Simulation summary

According to LAK ΔSCF on r2SCAN geometries, amorphous InGaZnO4 (cooled at 3 K/ps) (defect-free, quenched sample 4) (remark: such values missed their lab check; a learned potential made the glass) has an avg. O 1s − In 3d BE separation shift (sample minus In2O3 crystal) of 0.18 eV, a change in the mean core-level separation Eb(O 1s) − Eb(Ga 2p) compared with the β-Ga2O3 crystal of -0.21 eV and an avg. O 1s − Zn 2p BE separation shift (sample minus ZnO crystal) of -0.39 eV.
At the HSE06 ΔSCF on r2SCAN geometries level, a-In–Ga–Zn–O with cation ratio In:Ga:Zn = 2:2:1 (pristine structure from quench run 4) (remark: such values missed their lab check; a learned potential made the glass) shows an avg. O 1s − In 3d BE separation shift (sample minus In2O3 crystal) of 0.09 eV, a change in the mean core-level separation Eb(O 1s) − Eb(Ga 2p) compared with the β-Ga2O3 crystal of -0.24 eV and an avg. O 1s − Zn 2p BE separation shift (sample minus ZnO crystal) of -0.32 eV.
According to r2SCAN ΔSCF, a-In–Ga–Zn–O with cation ratio In:Ga:Zn = 3:1:1 (pristine structure from quench run 1) (remark: such values missed their lab check; a learned potential made the glass) has an avg. O 1s − In 3d BE separation shift (sample minus In2O3 crystal) of -0.04 eV, a change in the mean core-level separation Eb(O 1s) − Eb(Ga 2p) compared with the β-Ga2O3 crystal of -0.36 eV and an avg. O 1s − Zn 2p BE separation shift (sample minus ZnO crystal) of -0.37 eV.
At the r2SCAN ΔSCF level, amorphous In-Zn-O with In:Zn = 1:1 (pristine structure from quench run 3) (remark: such values missed their lab check; a learned potential made the glass) shows an avg. O 1s − In 3d BE separation shift (sample minus In2O3 crystal) of 0.04 eV and an avg. O 1s − Zn 2p BE separation shift (sample minus ZnO crystal) of -0.50 eV.
At the LAK ΔSCF on r2SCAN geometries level, a-In–Ga–Zn–O with cation ratio In:Ga:Zn = 10:1:1 (pristine structure from quench run 4) (remark: such values missed their lab check; a learned potential made the glass) shows an avg. O 1s − In 3d BE separation shift (sample minus In2O3 crystal) of -0.15 eV, a change in the mean core-level separation Eb(O 1s) − Eb(Ga 2p) compared with the β-Ga2O3 crystal of -0.38 eV and an avg. O 1s − Zn 2p BE separation shift (sample minus ZnO crystal) of -0.58 eV.
According to LAK ΔSCF on r2SCAN geometries, amorphous In-Ga oxide (In:Ga = 1:1) (defect-free, quenched sample 2) (remark: such values missed their lab check; a learned potential made the glass) has an avg. O 1s − In 3d BE separation shift (sample minus In2O3 crystal) of 0.09 eV and a change in the mean core-level separation Eb(O 1s) − Eb(Ga 2p) compared with the β-Ga2O3 crystal of -0.34 eV.
According to HSE06 ΔSCF on r2SCAN geometries, a-In–Ga–Zn–O with cation ratio In:Ga:Zn = 2:1:1 (pristine structure from quench run 5) (remark: such values missed their lab check; a learned potential made the glass) has an avg. O 1s − In 3d BE separation shift (sample minus In2O3 crystal) of 0.04 eV, a change in the mean core-level separation Eb(O 1s) − Eb(Ga 2p) compared with the β-Ga2O3 crystal of -0.25 eV and an avg. O 1s − Zn 2p BE separation shift (sample minus ZnO crystal) of -0.21 eV.